Calculated properties

Within HSE06, PbTi3O7 in P21/m is found to have an enthalpy of formation of -2.84 eV/atom. Within r2SCAN, ScCoRhGa in F-43m, no. 216 is found to have an enthalpy of formation of -0.67 eV/atom. Within r2SCAN+D4, FrAc2SbTe2 in P63/mmc, no. 194 is found to have an enthalpy of formation of -1.58 eV/atom. Within r2SCAN+D4, SiTeS in P21/c is found to have an enthalpy of formation of -0.41 eV/atom. Within r2SCAN, Y3RhSb3 in P3m1, no. 156 is found to have an enthalpy of formation of -1.24 eV/atom. Within r2SCAN+rVV10, LiCaMgInTe4 in I-4, no. 82 is found to have an enthalpy of formation of -1.01 eV/atom. Within r2SCAN, NaHf2TaAl10Si in P4/nmm, no. 129 is found to have an enthalpy of formation of -0.35 eV/atom. Within r2SCAN, Li3CuGa4Si8O24 in P1, no. 1 is found to have an enthalpy of formation of -2.61 eV/atom. Within r2SCAN+rVV10, CoPSe in Pbca, no. 61 is found to have an enthalpy of formation of -0.47 eV/atom. Within r2SCAN, YBe2B13 in C2/m, no. 12 is found to have an enthalpy of formation of -0.13 eV/atom. Within r2SCAN, KTi3ON3 in P4/nmm, no. 129 is found to have an enthalpy of formation of -1.90 eV/atom. Cu4TiTe4 in I-42m, no. 121 was studied in r2SCANh, where its enthalpy of formation equals -0.41 eV/atom. Al2GeTe in I-42d, no. 122 was studied in r2SCAN+rVV10, where its enthalpy of formation equals -0.25 eV/atom. Within r2SCAN, Hf6C5 in C2/m (no spin) is found to have an enthalpy of formation of -1.04 eV/atom. LiAl5Sb4Te2 in C2, no. 5 was studied in r2SCAN+rVV10, where its enthalpy of formation equals -0.40 eV/atom. Zn15Pb2Ge15As32 in P-4, no. 81 (spin-paired calculation) was studied in HSE06, where its enthalpy of formation equals -0.18 eV/atom. Ni2SnO4 in Fd-3m was studied in r2SCAN+U, where its enthalpy of formation equals -1.48 eV/atom. Within r2SCAN, Fe2NiSi in F-43m, no. 216 is found to have an enthalpy of formation of -0.30 eV/atom. Within r2SCAN+rVV10, Au2SiS3 in Cmce, no. 64 is found to have an enthalpy of formation of -0.32 eV/atom. CaAl2ThO6 in Pmn21, no. 31 was studied in r2SCAN, where its enthalpy of formation equals -3.57 eV/atom. LiTa3Si6N12 in P63/mcm, no. 193 was studied in r2SCAN, where its enthalpy of formation equals -1.20 eV/atom. Within r2SCAN, PtCuZn2 in I4/mmm is found to have an enthalpy of formation of -0.41 eV/atom. Th2TiN3 in Immm, no. 71 was studied in r2SCAN, where its enthalpy of formation equals -1.76 eV/atom. Ru2AlGe in Fm-3m was studied in r2SCAN, where its enthalpy of formation equals -0.51 eV/atom.